Computed values

Formula, Case, Theory, Remark, "E_c,int from the path's maximum slope, forward direction [MV/cm]", "Intrinsic coercive field for backward switching, from the steepest slope of the energy path [MV/cm]"
Y-doped polar orthorhombic HfO2 (Pca2₁) with Y on 6.25% of cation sites and charge-compensating vacancies on 1.56% of O sites, "(111) layer under equibiaxial strain of -3%, one Hf30Y2O63 special quasi-random cell, domain-wall-free switching through Pbcm with oxygen displaced across the cation layers", r2SCAN, the same calculation in r2SCAN+rVV10 missed its lab check; real films switch at far lower fields, 16.3, 16.5
"(Zn, Ti)-codoped w-AlN with Zn on 16.7% and Ti on 16.7% of cation sites", "(0001)-oriented film at 0% epitaxial strain, biaxial, one Al32Zn8Ti8N48 special quasirandom structure, uniform switching through the hexagonal layered (h-BN-type) phase", r2SCAN, the same calculation in r2SCAN+rVV10 missed its lab check; real films switch at far lower fields, 29.0, 28.1
polar orthorhombic (Pca21) ZrO2 with Ba on 6.25% of the cation sites and Ta on 12.5% of the cation sites, "no applied stress, one quasirandom Zr26Ta4Ba2O64 supercell, single-domain homogeneous reversal by way of the T phase (P4_2/nmc)", LDA, the same calculation in r2SCAN+rVV10 missed its lab check; real films switch at far lower fields, 11.7, 11.5
Pca2₁ HfO2 with 6.25% Sn on the cation sites, "(111) layer under equibiaxial strain of -2%, one Hf30Sn2O64 special quasi-random cell, domain-wall-free switching through Pbcm with oxygen displaced across the cation layers", LDA, the same calculation in r2SCAN+rVV10 missed its lab check; real films switch at far lower fields, 19.8, 18.4
polar orthorhombic (Pca21) HfO2 with Sr on 6.25% of the cation sites and compensating vacancies on 3.12% of the O sites, "(001) film at +2% biaxial strain, one quasi-random Hf30Sr2O62 cell, uniform polarization reversal with oxygen crossing the cation planes, through Pbcm", r2SCAN, the same calculation in r2SCAN+rVV10 missed its lab check; real films switch at far lower fields, 18.4, 18.4
"(Mg, Ti)-codoped w-AlN with Mg on 8.33% and Ti on 8.33% of cation sites", "(0001)-oriented film at +3% epitaxial strain, biaxial, one Al40Mg4Ti4N48 special quasirandom structure, uniform switching through the hexagonal layered (h-BN-type) phase", LDA, the same calculation in r2SCAN+rVV10 missed its lab check; real films switch at far lower fields, 12.3, 11.4
wurtzite Al0.67Sc0.33N with P on 4.17% of the anion sites, "stress-free, one quasi-random Al32Sc16P2N46 cell, uniform polarization reversal through the layered hexagonal structure", LDA, the same calculation in r2SCAN+rVV10 missed its lab check; real films switch at far lower fields, 21.9, 22.2
Sc-doped polar orthorhombic Hf0.25Zr0.75O2 (Pca2₁) with Sc on 12.5% of cation sites and charge-compensating vacancies on 3.12% of O sites, "zero stress, single Zr21Hf7Sc4O62 SQS cell, homogeneous polarization switching with polar and spacer layers interchanged", r2SCAN+rVV10, this method missed its lab check; real films switch at far lower fields, 8.6, 3.9
polar orthorhombic (Pca21) HfO2 with Ba on 6.25% of the cation sites and Ta on 12.5% of the cation sites, "no applied stress, one quasirandom Hf26Ta4Ba2O64 supercell, single-domain homogeneous reversal by way of the T phase (P4_2/nmc)", r2SCAN+rVV10, "this method missed its lab check; the tetragonal structure is no minimum here, so the path may pass by others; real films switch at far lower fields", 14.5, 15.6
La-doped polar orthorhombic HfO2 (Pca2₁) with La on 6.25% of cation sites and charge-compensating vacancies on 1.56% of O sites, "(111) epitaxial film, biaxial strain of -1%, alloy modelled by one Hf30La2O63 SQS, spatially uniform switching where the spacer layers turn polar and the polar layers turn into spacers", PBEsol, the same calculation in r2SCAN+rVV10 missed its lab check; real films switch at far lower fields, 10.1, 9.0
Gd-doped polar orthorhombic HfO2 (Pca2₁) with Gd on 6.25% of cation sites and charge-compensating vacancies on 1.56% of O sites, "(111) epitaxial film, biaxial strain of -3%, alloy modelled by one Hf30Gd2O63 SQS, spatially uniform switching where the spacer layers turn polar and the polar layers turn into spacers", r2SCAN+rVV10, this method missed its lab check; real films switch at far lower fields, 8.7, 8.7